Computed values

r2SCAN+U run on trigonal Mo2FeKO8 (P-3m1, No. 164), element: Li finished: average binding energy of interstitial Li = 2.72 eV, average Li intercalation voltage = 2.72 V, volumetric swelling on lithium uptake = -6.2 %, ΔE vs. competing phases (Li-filled host) = 34 meV atom⁻¹